First-principles data

When Nb in dilute solid solution in body-centered cubic tungsten is calculated with r2SCAN meta-GGA, the E<sub>sol</sub>(Nb_W) is -0.34 eV, the solution energy of Nb on the W site at saturation is -0.04 eV, the relaxation volume of Nb on the W site is 1.7 Å3 and the Nb–vacancy binding energy for Nb on the W site is 0.00 eV.